First-principles data

Crystal & Space group & System & Method & Remark & E$_{form}$ [eV] \\
\hline
MgZn$_{3}$S$_{2}$Se$_{2}$ & #160 & neutral selenium antisite on the sulfur site (next to 1 Mg and 3 Zn), 32-atom cell, from the pure elements & OFR2 & doubtful: it includes the strain energy of another functional's geometry & 0.24 \\
Ag$_{2}$PbSnCl$_{6}$ & #146 & neutral silver vacancy (site 1 of 2), 30-atom cell, from the pure elements & r²SCAN & - & 0.83 \\
BaRh$_{6}$Ge$_{4}$ & #187 & neutral germanium vacancy (10-fold site), 33-atom cell, from the pure elements & MACE-MPA-0 (machine-learned potential) & - & 2.73 \\
Sr$_{2}$Mg$_{6}$Sn$_{3}$ & #157 & neutral magnesium antisite on the tin site, 33-atom cell, from the pure elements & mBEEF & doubtful: it includes the strain energy of another functional's geometry & 1.70 \\
Ba$_{2}$Zn$_{4}$Ga$_{3}$Ge & #21 & neutral gallium antisite on the zinc site (site 1 of 3), 30-atom cell, from the pure elements & HSE & doubtful: it includes the strain energy of another functional's geometry & -0.55 \\
SrZr$_{2}$Pt$_{2}$ & #139 & neutral oxygen interstitial defect, 25-atom cell, from the pure elements & GGA-PBEsol & - & -3.26 \\
PbO & #87 & neutral oxygen vacancy, 24-atom cell, Pb-rich & rev-vdW-DF2 & - & 0.87 \\
Y$_{3}$Sc$_{2}$GaN$_{6}$ & #8 & neutral nitrogen vacancy (next to 1 Sc and 5 Y), 36-atom cell, from the pure elements & GGA-PBEsol & - & 3.71 \\